Q: What does G₀W₀@r2SCAN give for orthorhombic Mo2NiB2?
A: The excited-electron lifetime at 2 eV from one-shot GW is 6.9 fs, the electron inelastic mean free path λ at 2 eV in the G0W0 approximation is 2.6 nm, the electron inelastic mean free path λ at 5 eV in the G0W0 approximation is 0.8 nm, the τh at 2 eV (G₀W₀) is 7.4 fs and the G0W0 hole inelastic mean free path at 2 eV is 1.9 nm.

Q: What does G₀W₀@r2SCAN give for trigonal Pt2Al3 [No. 164]?
A: The excited-electron lifetime at 2 eV from one-shot GW is 16.3 fs, the electron inelastic mean free path λ at 2 eV in the G0W0 approximation is 13.1 nm, the electron inelastic mean free path λ at 5 eV in the G0W0 approximation is 3.44 nm, the τh at 2 eV (G₀W₀) is 11.5 fs and the G0W0 hole inelastic mean free path at 2 eV is 7.4 nm.

Task: estimate the G₀W₀@r2SCAN result for WC-type ZrSe [P-6m2].
Answer: excited-electron lifetime at 2 eV from one-shot GW 9.5 fs, electron inelastic mean free path λ at 2 eV in the G0W0 approximation 4.7 nm, electron inelastic mean free path λ at 5 eV in the G0W0 approximation 0.9 nm, τh at 2 eV (G₀W₀) 6.2 fs and G0W0 hole inelastic mean free path at 2 eV 3.0 nm

Q: What does G₀W₀@r2SCAN give for orthorhombic Y2Ni2Sn [No. 71]?
A: The excited-electron lifetime at 2 eV from one-shot GW is 4.3 fs, the electron inelastic mean free path λ at 2 eV in the G0W0 approximation is 1.8 nm, the electron inelastic mean free path λ at 5 eV in the G0W0 approximation is 0.53 nm, the τh at 2 eV (G₀W₀) is 4.1 fs and the G0W0 hole inelastic mean free path at 2 eV is 0.5 nm.

Q: What does G₀W₀@r2SCAN give for orthorhombic Rh2Se3 [No. 60]?
A: The excited-electron lifetime at 2 eV from one-shot GW is 9.3 fs, the electron inelastic mean free path λ at 2 eV in the G0W0 approximation is 2.8 nm, the electron inelastic mean free path λ at 5 eV in the G0W0 approximation is 1.4 nm, the τh at 2 eV (G₀W₀) is 12.1 fs and the G0W0 hole inelastic mean free path at 2 eV is 1.6 nm.

Task: estimate the G₀W₀@r2SCAN result for tetragonal Os2AuBe3 [No. 123].
Answer: excited-electron lifetime at 2 eV from one-shot GW 8.0 fs, electron inelastic mean free path λ at 2 eV in the G0W0 approximation 6.6 nm, electron inelastic mean free path λ at 5 eV in the G0W0 approximation 1.9 nm, τh at 2 eV (G₀W₀) 3.8 fs and G0W0 hole inelastic mean free path at 2 eV 1.33 nm

Task: estimate the G₀W₀@r2SCAN result for rhombohedral NaSr2Au4 [No. 166].
Answer: excited-electron lifetime at 2 eV from one-shot GW 4.1 fs, electron inelastic mean free path λ at 2 eV in the G0W0 approximation 1.98 nm, electron inelastic mean free path λ at 5 eV in the G0W0 approximation 0.7 nm, τh at 2 eV (G₀W₀) 6.9 fs and G0W0 hole inelastic mean free path at 2 eV 3.6 nm

Q: What does G₀W₀@r2SCAN give for tetragonal LaIrGa6 [No. 123]?
A: The excited-electron lifetime at 2 eV from one-shot GW is 20.4 fs, the electron inelastic mean free path λ at 2 eV in the G0W0 approximation is 2.4 nm, the electron inelastic mean free path λ at 5 eV in the G0W0 approximation is 1.1 nm, the τh at 2 eV (G₀W₀) is 7.5 fs and the G0W0 hole inelastic mean free path at 2 eV is 2.68 nm.

Task: estimate the G₀W₀@r2SCAN result for rhombohedral MoPd3 [No. 166].
Answer: excited-electron lifetime at 2 eV from one-shot GW 4.6 fs, electron inelastic mean free path λ at 2 eV in the G0W0 approximation 2.5 nm, electron inelastic mean free path λ at 5 eV in the G0W0 approximation 1.6 nm, τh at 2 eV (G₀W₀) 3.2 fs and G0W0 hole inelastic mean free path at 2 eV 1.0 nm

Task: estimate the G₀W₀@r2SCAN result for monoclinic ordered Ta0.3Nb0.7 [No. 12].
Answer: excited-electron lifetime at 2 eV from one-shot GW 7.2 fs, electron inelastic mean free path λ at 2 eV in the G0W0 approximation 5.0 nm, electron inelastic mean free path λ at 5 eV in the G0W0 approximation 0.7 nm, τh at 2 eV (G₀W₀) 2.9 fs and G0W0 hole inelastic mean free path at 2 eV 1.1 nm

Task: estimate the G₀W₀@r2SCAN result for MoCr3 [Cmcm] (start: r²SCAN).
Answer: excited-electron lifetime at 2 eV from one-shot GW 6.8 fs, electron inelastic mean free path λ at 2 eV in the G0W0 approximation 1.3 nm, τh at 2 eV (G₀W₀) 8.9 fs, G0W0 hole inelastic mean free path at 2 eV 2.5 nm and electron inelastic mean free path λ at 5 eV in the G0W0 approximation 1.2 nm

Q: What does G₀W₀@r2SCAN give for hexagonal Ta5Si3N [No. 193]?
A: The excited-electron lifetime at 2 eV from one-shot GW is 8.9 fs, the electron inelastic mean free path λ at 2 eV in the G0W0 approximation is 3.2 nm, the electron inelastic mean free path λ at 5 eV in the G0W0 approximation is 0.6 nm, the τh at 2 eV (G₀W₀) is 10.2 fs and the G0W0 hole inelastic mean free path at 2 eV is 3.0 nm.

Task: estimate the G₀W₀@r2SCAN result for D022 TaAl3 [No. 139].
Answer: excited-electron lifetime at 2 eV from one-shot GW 11.1 fs, electron inelastic mean free path λ at 2 eV in the G0W0 approximation 5.0 nm, electron inelastic mean free path λ at 5 eV in the G0W0 approximation 1.4 nm, τh at 2 eV (G₀W₀) 12.5 fs and G0W0 hole inelastic mean free path at 2 eV 6.4 nm

Q: What does G₀W₀@r2SCAN give for MAX-phase Zr2InN?
A: The excited-electron lifetime at 2 eV from one-shot GW is 6.9 fs, the electron inelastic mean free path λ at 2 eV in the G0W0 approximation is 2.7 nm, the electron inelastic mean free path λ at 5 eV in the G0W0 approximation is 0.5 nm, the τh at 2 eV (G₀W₀) is 6.8 fs and the G0W0 hole inelastic mean free path at 2 eV is 2.2 nm.

Task: estimate the G₀W₀@r2SCAN result for Ti4V3 [P21/m].
Answer: excited-electron lifetime at 2 eV from one-shot GW 4.6 fs, electron inelastic mean free path λ at 2 eV in the G0W0 approximation 0.5 nm, electron inelastic mean free path λ at 5 eV in the G0W0 approximation 0.4 nm, τh at 2 eV (G₀W₀) 2.8 fs and G0W0 hole inelastic mean free path at 2 eV 0.5 nm

Q: What does G₀W₀@r2SCAN give for Nb5Te4 [I4/m]?
A: The excited-electron lifetime at 2 eV from one-shot GW is 5.7 fs, the electron inelastic mean free path λ at 2 eV in the G0W0 approximation is 1.1 nm, the electron inelastic mean free path λ at 5 eV in the G0W0 approximation is 0.8 nm, the τh at 2 eV (G₀W₀) is 6.1 fs and the G0W0 hole inelastic mean free path at 2 eV is 1.2 nm.